{"compound": "Sr2MgZr3N6", "space_group": "C2/m, no. 12", "method": "DFT-r2SCAN", "remark": "doubtful: the cell and its end members may not have kept one structure", "excess enthalpy over a mechanical mixture of R-3m SrZrN2 and R-3m MgZrN2 [meV/atom]": 73.62}